formula & case & functional & remark & result \\
\hline
amorphous SiO2 with 4.1 OH per nm² & reaction [C2H3O2]* + WCl5 → Cl* + [C2H3O2]WCl4 at a full inhibitor layer of acetic acid (bound by AcOH + OH* → C2H3O2* + H2O; 3.4 per nm²), less one molecule per cell,, 1.45 nm² cell & optB88-vdW//r²SCAN+rVV10 & not checked against measurements; an unconfirmed saddle; one patch of a glass that a learned potential made; the slab has a lower form & transition-state energy (relative to the separated reactants) 0.32 eV; activation barrier (from the adsorbed state) 1.61 eV \\
m-O2Zr & Hg-for-Zr substitution (HgZr), net spin 0 μB at charge 0 and 1 μB at charge -1, in a metastable form at charge -1 & r2SCAN & one charge is never the lowest (negative U); from an extrapolated curve; such values missed their lab check & relaxation energy (charge 0, from the geometry of charge -1) 0.82 eV \\
amorphous In-Ga-Zn-O (In:Ga:Zn = 1:4:1) & O atom (bonded to 3 Ga; 3.44 Å from the defect) at an O vacancy holding one H (charge -1; as H on metal; the missing O was bonded to 3 Ga; nearest metals Ga at 1.8 Å, Ga at 2.2 Å, Ga at 2.4 Å, Ga at 2.8 Å and Zn at 3.2 Å) & HSE06 on r²SCAN geometries & such values missed their lab check; a learned potential made the glass; it may ionize in a larger cell; metals trap two of the electrons, and in HSE06 such forms are almost never as stable as charge +1 & quadrupole coupling C_Q of ¹⁷O 4.92 MHz \\
H-terminated 4H-SiC(0001) (one H per surface Si atom) & reaction Mo(CO)6 → Mo(CO)5* + CO, 0.98 nm² cell, gas at 10 Pa & transition-state theory on HSE06-D3(BJ)//r²SCAN+rVV10 & r2SCAN+rVV10 missed its lab check on sticking probabilities; on the hexagonally stacked one of this polytype's two terraces; the saddle may be that of another motion & Arrhenius activation energy of the reaction from the adsorbed state (250 °C) 1.46 eV; log10 of the rate constant of the reaction from the adsorbed state in s⁻¹ (250 °C) -0.2; log10 of the reverse rate constant in s⁻¹ (250 °C) 5.9; log10 of the reaction probability per collision (250 °C) -13.5 \\